DFT results

compound; symmetry; functional; wavenumber of the lowest-lying optical phonon at the Brillouin zone centre (negative if imaginary) [1/cm]
LiTaOsSi; F-43m; WC; 187.5